crystal, symmetry, functional, result
C13H12Br2N2OZn, P-1, r²SCAN+rVV10, mean Bader basin volume (N) 11.6 Å³; mean Bader basin volume (H) 6.6 Å³; mean Bader basin volume (Zn) 13.0 Å³; mean Bader basin volume (C) 10.5 Å³; mean Bader basin volume (O) 15.4 Å³; mean Bader basin volume (Br) 41.7 Å³
Pd2LaGe2, "I4/mmm, #139", r²SCAN, mean Bader basin volume (La) 21.6 Å³; mean Bader basin volume (Pd) 19.5 Å³; mean Bader basin volume (Ge) 18.4 Å³
BiV, "Pmma, #51", r²SCAN+rVV10, mean Bader basin volume (V) 13.4 Å³; mean Bader basin volume (Bi) 32.4 Å³
Sn6Ir4La, "I-42m, #121", r²SCAN, mean Bader basin volume (La) 21.9 Å³; mean Bader basin volume (Ir) 23.0 Å³; mean Bader basin volume (Sn) 21.2 Å³
AgPt4Sr2Ge3, "P-4m2, #115", r²SCAN, mean Bader basin volume (Sr) 17.7 Å³; mean Bader basin volume (Pt) 24.3 Å³; mean Bader basin volume (Ag) 18.4 Å³; mean Bader basin volume (Ge) 16.6 Å³
InPo, "R3m, #160", r²SCAN+rVV10, mean Bader basin volume (In) 29.7 Å³; mean Bader basin volume (Po) 46.2 Å³
Mg2Ir3Ge2, R-3m, r²SCAN, mean Bader basin volume (Mg) 5.9 Å³; mean Bader basin volume (Ir) 23.3 Å³; mean Bader basin volume (Ge) 14.6 Å³
CuAg5Au2, Pbam, r²SCAN, mean Bader basin volume (Cu) 12.0 Å³; mean Bader basin volume (Ag) 16.5 Å³; mean Bader basin volume (Au) 19.3 Å³
C3H7MnNO7, "P212121, #19", r²SCAN+U+rVV10, mean Bader basin volume (N) 12.2 Å³; mean Bader basin volume (H) 4.1 Å³; mean Bader basin volume (Mn) 10.1 Å³; mean Bader basin volume (C) 6.4 Å³; mean Bader basin volume (O) 16.5 Å³
Gd3Co, Pnma, r²SCAN, mean Bader basin volume (Gd) 26.2 Å³; mean Bader basin volume (Co) 28.2 Å³
NiLa4Ge2, "P21/m, #11", r²SCAN, mean Bader basin volume (La) 26.7 Å³; mean Bader basin volume (Ni) 22.1 Å³; mean Bader basin volume (Ge) 34.1 Å³
Ag2Mg5, "Ibam, #72", r²SCAN, mean Bader basin volume (Mg) 8.4 Å³; mean Bader basin volume (Ag) 49.8 Å³